| Crystal | Space group | System | Method | Remark | Result |
|---|---|---|---|---|---|
| wurtzite GaN | P63mc | interstitial Ti, in its lowest form at each charge | DD-r2SCAN | not checked against measurements | transition level above valence band (+3/+2) 2.04 eV; pressure coefficient of the transition level's height above the valence band (+3/+2) -12 meV/GPa; pressure coefficient of the transition level's depth below the conduction band (+3/+2) 49 meV/GPa |
| oxygen interstitial defect in a-In-Zn-O, In/Zn = 2/1 | - | site relaxing to a peroxide at q = 0, d(O–In) = 2.20, 2.26 Å on the first O and 2.18, 2.26, 2.31 Å on the second | HSE | a learned potential made the glass; not checked against measurements, and a related check on crystals missed; one site in one model | transition level above valence band (0/-2) 1.50 eV |
| ferroelectric LiNbO3 | R3c | interstitial Cu | r2SCAN with HSE06 band edges | a lower state may be missing; less sure for a partly filled d or f shell; the carriers may be the host's own; a charge may not be stable; the host's gap is unsure; the guest may have taken a host atom's site | transition level above valence band (+4/+3) 0.79 eV; transition level below conduction band (+4/+3) 4.24 eV |
| hexagonal BN | - | Ni-on-B substitution | DD-RSH-CAM | less sure for a partly filled d or f shell; this method missed its lab check | transition level above valence band (+1/0) 1.29 eV; transition level below conduction band (+1/0) 5.44 eV; transition level above valence band (0/-1) 2.85 eV; transition level below conduction band (0/-1) 3.88 eV |
| trigonal YOF | - | C in an interstitial position | r2SCAN with HSE06 band edges | a lower state may be missing; an unsure finite-size correction; the host's gap may be too narrow | transition level above valence band (+4/+2) 2.53 eV; transition level below conduction band (+4/+2) 4.11 eV |
| α-Al$_2$O$_3$ | #167 | Al vacancy, overall spin moment 2 μB when the defect charge is +1, 3 μB when it is 0, metastable arrangement when it is +1 | r²SCAN | may be a broken-symmetry spin state; the spin is unsure; this method missed its lab check | transition level above valence band (+1/0) 0.27 eV; transition level below conduction band (+1/0) 6.88 eV |
| α-Ga2O3 | R-3c | interstitial N | G₀W₀@r2SCAN + r2SCAN relaxation energies | a lower state may be missing; an unsure finite-size correction; the host's gap may be too narrow; not converged with the cell's size; not checked against measurements | transition level above valence band (+5/+3) 1.12 eV |
| W vacancy in freestanding monolayer 2H-WS$_2$ | - | - | rev-vdW-DF2 | such values missed their lab check | transition level above valence band (-1/-2) 2.08 eV; transition level below conduction band (-1/-2) -0.22 eV; transition level relative to the vacuum level (-1/-2) -3.85 eV |
| H on S's site in free-standing monolayer 1T-PtS2 | - | - | HSE | such values missed their lab check | transition level above valence band (+1/0) 0.98 eV; transition level below conduction band (+1/0) 1.71 eV; transition level relative to the vacuum level (+1/0) -6.04 eV; transition level above valence band (0/-1) 1.78 eV; transition level below conduction band (0/-1) 0.91 eV; transition level relative to the vacuum level (0/-1) -5.24 eV |
| 2H-WSe$_2$ | - | Ru-on-W substitution | r2SCAN+rVV10 with HSE06 band edges | less sure for a partly filled d or f shell; a lower state may be missing | transition level above valence band (0/-1) 1.30 eV; transition level below conduction band (0/-1) 0.20 eV |
| zincite (ZnO) | - | Co-on-Zn substitution | DD-RSH-CAM | less sure for a partly filled d or f shell; a charge may not be stable; the host's gap may be too wide; this method missed its lab check | transition level above valence band (+3/+1) 0.06 eV; transition level below conduction band (+3/+1) 3.88 eV |
| tin atom replacing sulfur in a free-standing 2H-MoS$_2$ monolayer | - | - | r2SCAN+rVV10 | such values missed their lab check | transition level above valence band (0/-1) 1.34 eV; transition level below conduction band (0/-1) 0.43 eV; transition level relative to the vacuum level (0/-1) -4.82 eV; transition level above valence band (-1/-2) 2.28 eV; transition level below conduction band (-1/-2) -0.51 eV; transition level relative to the vacuum level (-1/-2) -3.88 eV |
| Al$_7$BN$_8$ | #8 | Sb-on-Al substitution, atomically ordered alloy, substitution at the 4b Wyckoff site, 4 neighbouring N atoms, average site–N distance 1.90 Å | G₀W₀@r2SCAN + r2SCAN relaxation energies | a charge may not be stable; the carriers may be the host's own; the host's gap may be too narrow; not converged with the cell's size; not checked against measurements | transition level above valence band (-2/-3) 5.46 eV |
| β-Si3N4 | P63/m | interstitial Si, net spin 1 μB at charge -3 and 0 μB at charge -4, in a metastable form at charge -4 | HSE | an unsure charge correction | transition level above valence band (-3/-4) 5.54 eV; transition level below conduction band (-3/-4) 0.23 eV |
| Dy2O3 | Ia-3 | interstitial Mo | DD-RSH-CAM | a lower state may be missing; less sure for a partly filled d or f shell; an unsure finite-size correction; the host's gap may be too wide; this method missed its lab check | transition level above valence band (+6/+5) 1.28 eV; transition level below conduction band (+6/+5) 5.45 eV |
| zinc-blende InP | F-43m | interstitial W | DD-RSH-CAM | a lower state may be missing; spin-orbit coupling matters here, and is left out; less sure for a partly filled d or f shell; a charge may not be stable; this method missed its lab check | transition level above valence band (+4/+3) 0.16 eV; transition level below conduction band (+4/+3) 1.29 eV |
| alpha-As$_2$Se$_3$ | - | Si-on-Se substitution, occupying 4e with 2 As neighbours at an average 2.43 Å | HSE | a charge may not be stable | transition level above valence band (+2/+1) 0.82 eV; transition level below conduction band (+2/+1) 1.23 eV; transition level above valence band (+1/0) 0.83 eV; transition level below conduction band (+1/0) 1.23 eV; transition level above valence band (0/-1) 1.23 eV; transition level below conduction band (0/-1) 0.83 eV |
| arsenic adatom defect on an unsupported buckled honeycomb arsenic monolayer | - | - | HSE | depends on the cell's size; such values missed their lab check | transition level above valence band (0/-1) 1.67 eV; transition level below conduction band (0/-1) 0.60 eV; transition level relative to the vacuum level (0/-1) -4.18 eV |
| boron atom replacing tellurium in a free-standing 2H-MoTe$_2$ monolayer | - | - | r2SCAN+rVV10 + spin-orbit coupling | such values missed their lab check | transition level above valence band (+1/0) -0.24 eV; transition level below conduction band (+1/0) 1.28 eV; transition level relative to the vacuum level (+1/0) -5.19 eV; transition level above valence band (0/-1) 0.40 eV; transition level below conduction band (0/-1) 0.63 eV; transition level relative to the vacuum level (0/-1) -4.54 eV |
| sinoite (Si$_2$ON$_2$) | - | Ga-on-Si substitution | HSE | a lower state may be missing; the host's gap may be too narrow; not checked against measurements | transition level above valence band (0/-1) 0.78 eV; transition level below conduction band (0/-1) 5.82 eV; transition level above valence band (-1/-3) 6.24 eV; transition level below conduction band (-1/-3) 0.35 eV |
| InAl$_7$N$_8$ | #8 | H-on-N substitution, ordered alloy, Wyckoff position 4b coordinated by 3 Al and 1 In atoms at 1.92 Å on average | G₀W₀@r2SCAN + r2SCAN relaxation energies | the host's gap may be too narrow; not converged with the cell's size; not checked against measurements | transition level above valence band (+2/0) 2.71 eV |
| HfZrO4 | Pc | Ga on Hf's site next to a vacancy of O, an ordered alloy, in its lowest form at each charge | r²SCAN | its two charges lie on unlike sites or axes; not checked against measurements | transition level above valence band (+1/-1) 2.94 eV; pressure coefficient of the transition level's height above the valence band (+1/-1) 13 meV/GPa; pressure coefficient of the transition level's depth below the conduction band (+1/-1) 0 meV/GPa |
| 4H-SiC | - | Ni-on-C substitution, Wyckoff 2a site, 4-fold coordinated by Si, mean neighbour distance 1.89 Å | HSE | less sure for a partly filled d or f shell; a charge may not be stable; the host's gap may be too narrow; this method missed its lab check | transition level above valence band (-1/-2) 3.12 eV; transition level below conduction band (-1/-2) 0.02 eV |
| monoclinic HfO2 | P21/c | Al on Hf's site next to a vacancy of O, in its lowest form at each charge | HSE | its two charges lie on unlike sites or axes; not checked against measurements | transition level above valence band (0/-1) 4.58 eV; pressure coefficient of the transition level's height above the valence band (0/-1) -9 meV/GPa; pressure coefficient of the transition level's depth below the conduction band (0/-1) 9 meV/GPa |
| cubic Y$_2$O$_3$ | - | Si-on-Y substitution, global-minimum configuration found for each charge state | r²SCAN | not checked against measurements | transition level above valence band (+2/+1) 0.03 eV; pressure coefficient of the transition level's height above the valence band (+2/+1) -13 meV/GPa; pressure coefficient of the transition level's depth below the conduction band (+2/+1) 41 meV/GPa |
| anatase TiO$_2$ | #141 | Ag in an interstitial position | HSE | a lower state may be missing; less sure for a partly filled d or f shell; the host's gap is unsure; this method missed its lab check | transition level above valence band (+3/+2) 1.75 eV; transition level below conduction band (+3/+2) 1.94 eV; transition level above valence band (+2/+1) 2.01 eV; transition level below conduction band (+2/+1) 1.67 eV |
| paratellurite (TeO$_2$) | - | Ga-on-Te substitution | r2SCAN with HSE06 band edges | a lower state may be missing; the carriers may be the host's own; a charge may not be stable; the host's gap may be too narrow; the carriers probably lie mostly on the host's atoms | transition level above valence band (-1/-3) 3.76 eV; transition level below conduction band (-1/-3) 0.40 eV |
| zinc blende BP | - | Cl in an interstitial position | G₀W₀@r2SCAN + r2SCAN relaxation energies | a lower state may be missing; not converged with the cell's size; not checked against measurements | transition level above valence band (+1/0) 1.52 eV |
| Si$_2$CN$_4$ | #41 | P-on-Si substitution | HSE | the host's gap may be too narrow; this method missed its lab check | transition level above valence band (+1/-1) 3.79 eV; transition level below conduction band (+1/-1) 2.02 eV |
| zinc-blende InAs | F-43m | Ba on In's site | HSE | not converged with the cell's size; spin-orbit coupling matters here, and is left out; this method missed its lab check | transition level above valence band (+1/0) 0.22 eV; transition level below conduction band (+1/0) 0.21 eV |
| InSb-I | - | Si-on-In substitution | HSE06 + a hydrogenic model with r2SCAN's band mass | an unsure finite-size correction; spin-orbit coupling matters here, and is left out; this method missed its lab check | transition level above valence band (+1/0) 0.36 eV; transition level below conduction band (+1/0) 0.00 eV |
| tellurium atom replacing tungsten in a free-standing 2H-WTe$_2$ monolayer | - | - | HSE | such values missed their lab check | transition level above valence band (+1/0) 0.13 eV; transition level below conduction band (+1/0) 1.40 eV; transition level relative to the vacuum level (+1/0) -4.87 eV; transition level above valence band (0/-1) 0.90 eV; transition level below conduction band (0/-1) 0.62 eV; transition level relative to the vacuum level (0/-1) -4.09 eV |